Simulation summary

When one NO molecule in amorphous Si42C10O64 cell representing H-free SiOC with 9 at.% C (energetically preferred site in one glass model, centered 2.91 Å from the nearest atom of the unperturbed network, closest approach N–O at 2.97 Å, guest at rest) is calculated with r2SCAN+rVV10 (remark: the glass is a bond-switching model; the search can miss sites where the gas takes an electron or reacts), the harmonic wavenumber of the guest with the glass held still (highest mode) is 1990 cm-1, the harmonic wavenumber of the guest with the glass held still (2nd highest mode) is 150 cm-1, the harmonic wavenumber of the guest with the glass held still (3rd highest mode) is 90 cm-1, the harmonic wavenumber of the guest with the glass held still (4th highest mode) is 80 cm-1, the harmonic wavenumber of the guest with the glass held still (5th highest mode) is 50 cm-1 and the harmonic wavenumber of the guest with the glass held still (6th highest mode) is 40 cm-1.
When an ordered monolayer of the thiol C8H18S (R-SH → RS* + H*, R = octyl, H* on a surface anion) on pristine GaN(10-10) (molecular coverage 3.04 nm⁻², 1 per periodic cell) is calculated with rev-vdW-DF2, the number of gauche bonds in the tails is 0 per cell, the mean number of bonds to the surface is 1 per molecule and the bond length from the molecule's S to the surface's Ga is 2.25 Å.
When a surface Si atom (bonded to 3 O, and to C of the adsorbate; 1.3 Å below the adsorbate-free surface's top heavy atom) beside reacted hexafluorobutadiene (inserted into a surface Si-O bond) on amorphous SiO2 after drying, with 1.4 free OH/nm² and exposed, strained Si centers (adsorbate coverage of 0.69 per nm²) is calculated with r2SCAN on r2SCAN+rVV10 geometries (remark: one small patch, and a learned potential made the glass; the surface is metastable, as it has a lower form; other products may be lower), the Bader charge of Si (ground state) is 3.11 e and the Bader charge of Si (with the core hole, counting its charge) is 2.97 e.
When the aqueous HO2⁻ etch step that breaks the Si-Ge bond of the SiGe model cluster SiH2(GeH3)-GeH3 but not the etchant's O-O bond (plus 3 explicit H2O, etchant conc. 1 M, proceeding associatively) is calculated with PBE0-D3(BJ)/SMD//B3LYP-D4 (remark: this method missed its lab check), the Gibbs energy of the reactant complex relative to the separated reactants (25 °C) is 22.5 kJ/mol, the Gibbs energy of the first transition state relative to the separated reactants (Si-O forms, 25 °C) is 34.8 kJ/mol, the Gibbs energy of the first intermediate relative to the separated reactants (adduct, 25 °C) is 18.9 kJ/mol, the Gibbs energy of the second intermediate relative to the separated reactants (with the bond broken and a new group on the center, 25 °C) is 38.9 kJ/mol, the Gibbs energy of the third transition state relative to the separated reactants (H transfer, 25 °C) is 43.1 kJ/mol and the Gibbs energy of the product complex relative to the separated reactants (25 °C) is -28.7 kJ/mol.
We ran r2SCAN+rVV10 on the reaction MoCl5 → MoCl4* + Cl* at a full inhibitor layer of dichlorodimethylsilane (bound by SiMe2Cl2 + H* → SiC2H6Cl* + HCl; 3.6 per nm²), less one molecule per cell, on a-Al2O3 slab with 7.2 surface OH per nm² (lateral cell area: 1.11 nm²) (remark: not checked against measurements; in the adsorbed product the ligand only bridges to the surface; one patch of a glass that a learned potential made; the slab has a lower form) and found that its reaction energy (from the separated reactants to the adsorbed products) is -0.10 eV.
We ran ωB97X-D3(BJ) on the reactant complex of the gas-phase oxidative addition Ir(C2H4)Cp + H2O → IrH(C2H4)Cp(OH) (singlet state) and found that its entropy at 298 K and 1 bar relative to the separated reactants is -148.3 J/(mol K) and its total Hirshfeld charge on the first reactant's atoms is -0.21 e.
When an O atom (bonded to 2 In, 1 Ga and 1 Zn; 3.54 Å from the defect) at an O vacancy (charge 0; the missing O was bonded to 2 In and 2 Ga; nearest metals In at 1.6 Å, Ga at 2.0 Å, Ga at 2.4 Å, In at 2.6 Å and Zn at 2.9 Å) in amorphous InGaZnO4 is calculated with r²SCAN (remark: not checked against measurements; a learned potential made the glass; with the core hole its sign may differ), the initial-state O 1s binding-energy shift (relative to its element's mean in the defect-free film) is 0.05 eV and the initial-state O 1s binding-energy shift (relative to the same atom without the defect) is 0.04 eV.
When a substrate-free layer, 0.2 nm thick, parallel to the (0001) plane of Co (space group P6_3/mmc) (thickness 1 ML, temperature 300 K, current direction [11-20]) is calculated with PBEsol (remark: not checked against measurements), the ballistic conductance per width is 8.17 G₀/nm, the ballistic conductance per cross-sectional area is 3.19 ×10¹⁵ S/m², the ratio to the bulk's ballistic conductance per area is 2.86, the ratio to the bulk's conductivity (at the same constant relaxation time) is 3.34 and the share of the ballistic conductance in the majority spin channel is 22 %.
We ran r2SCAN+rVV10 on the etch step (*GeH)(*Si)2SiF + HF(g) → (*GeH)(*Si)SiF2 + *SiH (HF breaking the Si-Si back bond) on Si0.5Ge0.5(100)(2×1) with two H per dimer (one on each atom) (Si site, nearest neighbors before the step: F 1.62 Å, Si 2.35 Å, Si 2.36 Å, Ge 2.46 Å, bond broken: 2.36 Å, cell area: 1.22 nm²) (remark: one random arrangement of the alloy) and found that its length of the new Si-F bond in the product is 1.60 Å and its length of the new Si-H bond in the product is 1.49 Å.
When a cluster of 2 Pd atoms on Ru(0001) precovered with 0.25 ML of O at hcp sites in a (2×2) pattern (most stable structure located, not reacted with the substrate) is calculated with PBEsol (remark: the same calculation in r2SCAN+rVV10 missed its lab check), the binding energy per atom against isolated adatoms (positive if bound) is 0.06 eV, the energy to detach one atom as an isolated adatom is 0.12 eV, the energy per atom relative to the bulk metal is 0.71 eV and the binding energy per atom against free atoms (positive if bound) is 3.73 eV.
We ran HSE06 on r2SCAN+rVV10 geometries on 2H-WS2 (P63/mmc) with N on 6.25% of the S sites (2.3×10²¹ cm⁻³) (bulk layered crystal, periodic array of neutral dopants, at the undoped r2SCAN+rVV10 lattice, no spin-orbit coupling) (remark: not checked against measurements) and found that its calculated band gap of the undoped host is 1.576 eV.
When Mo2SbS2 (space group P2_1/m) (r2SCAN-optimized geometry with lattice parameters b < a < c) is calculated with HSE06, the product ρλ of resistivity and mean free path (constant mean free path, from the conductivity's mean over directions) is 29.3 ×10⁻¹⁶ Ω m².
When a Zn atom (neighbours O at 1.85, 1.87 and 2.24 Å; nearest metal Zn at 2.67 Å; 2.44 Å from the defect) at an O vacancy (charge +1; the missing O was bonded to 2 In and 2 Zn; nearest metals In at 2.0 Å, Zn at 2.4 Å, In at 2.5 Å, Zn at 2.7 Å and Zn at 2.8 Å) in amorphous In-Zn-O with In:Zn = 1:3 is calculated with r²SCAN (remark: not checked against measurements; a learned potential made the glass; it may ionize in a larger cell; the isotropic part lacks core polarization; this form is never the stable one in HSE06), the isotropic ⁶⁷Zn hyperfine coupling is 49.7 MHz, the principal ⁶⁷Zn hyperfine value (smallest in size) is 42.9 MHz, the principal ⁶⁷Zn hyperfine value (middle in size) is 49.3 MHz and the principal ⁶⁷Zn hyperfine value (largest in size) is 56.9 MHz.
We ran HSE06 on a Ni atom occupying a B lattice site in zinc-blende BP (each chemical potential set to the energy per atom of the pure element) (remark: a hybrid suits this metal reservoir poorly; not checked against measurements) and found that its formation energy with Fermi level in mid gap is 2.89 eV, its most stable charge with Fermi level in mid gap is 0.00 e, its formation energy with Fermi level at valence band top (charge +1) is 2.56 eV, its formation energy with Fermi level at valence band top (charge 0) is 2.89 eV, its formation energy with Fermi level at valence band top (charge -1) is 4.01 eV and its formation energy with Fermi level at valence band top (charge -2) is 5.85 eV.
We ran PBEsol + dilute-defect thermodynamics on TiSi2 (space group Cmcm) (0.2 at.% excess Si) (remark: the same calculation in r2SCAN missed its lab check on diffusion in compounds; a lower path may exist) and found that its effective activation energy at 300 °C of diffusion by the Ti vacancy, formation plus migration (along c) is 4.10 eV, its effective activation energy at 300 °C of diffusion by the divacancy, formation plus migration (along c) is 3.85 eV and its effective activation energy at 300 °C of diffusion by the Ti interstitial, formation plus migration (along c) is 8.08 eV.
We ran r2SCAN on HSE06 geometries on the H interstitial paired with a monovacancy in cubic diamond (C) (net charge -2, electron spin 1/2, roughly Cs local symmetry) and found that its net spin on all the C atoms is 0.96 electrons and its net spin on all the H atoms is 0.04 electrons.